DFT results

UCa3O6 (space group P2_1/c) by HSE06 hybrid DFT → calculated smallest direct gap 4.11 eV, calculated band gap including spin-orbit coupling 3.79 eV, calculated Eg^dir (with SOC) 3.83 eV
PaCaRb2Te4 (space group P2/m) by r2SCAN+rVV10 → largest sphere-integrated spin magnetic moment 1.06 μ_B
Mo2VTa (space group P4/mmm) by r2SCAN meta-GGA → V–Mo nearest-neighbor distance 2.68 angstrom, Ta–Mo nearest-neighbor distance 2.76 angstrom
Cs3BaMg2F9 (space group P-3m1) by r2SCAN meta-GGA → mh (∥ ab) 5.7 mₑ, c-axis hole effective mass 3.4 mₑ
Cu2Pt2Ni3 (space group C2/m) by r2SCAN+SOC → magnetocrystalline anisotropy coefficient 3.68 MJ/m³, magnetic anisotropy energy (MAE) 0.66 meV per magnetic atom, anisotropy field 26 T, magnetic hardness parameter √(K/(μ₀M_s²)) 5.94, theoretical maximum energy product 26 kJ/m³, spin-only magnetisation 0.36 T
AuVNb2N (space group P4/mmm) by r2SCAN meta-GGA → V–N nearest-neighbor distance 2.03 angstrom, Nb–N nearest-neighbor distance 2.11 angstrom, Nb–Au nearest-neighbor distance 2.93 angstrom
SnV2Ti (space group Ama2) by r2SCAN meta-GGA → maximum ρλ over the transport axes 50.3 ×10⁻¹⁶ Ω m²
Bi3ZnPd12 (space group P4/mmm) by r2SCAN meta-GGA → imaginary part of the interband dielectric function at 0.5 eV 43, imaginary part of the interband dielectric function at 0.75 eV 48, imaginary part of the interband dielectric function at 1 eV 47, imaginary part of the interband dielectric function at 1.25 eV 44, imaginary part of the interband dielectric function at 1.5 eV 42, imaginary part of the interband dielectric function at 2 eV 39
Ba3B4H12O3 (space group Cmc2_1) by r2SCAN meta-GGA → calculated smallest direct gap 4.32 eV
BaAg2OsBr8 (space group P-1) by HSE06 hybrid DFT → calculated Eg 1.3 eV
Ni3Sr4O9 (space group P321) by r2SCAN+U → mean Bader atomic volume of strontium 15.8 Å³, mean Bader atomic volume of nickel 8.0 Å³, mean Bader atomic volume of oxygen 12.6 Å³
Zn2Au2La3Si4 (space group Immm) by r2SCAN meta-GGA → single-crystal elastic constant C11 136 GPa, single-crystal elastic constant C12 59.3 GPa, single-crystal elastic constant C13 60.2 GPa, single-crystal elastic constant C22 174 GPa, single-crystal elastic constant C23 68.2 GPa, single-crystal elastic constant C33 171 GPa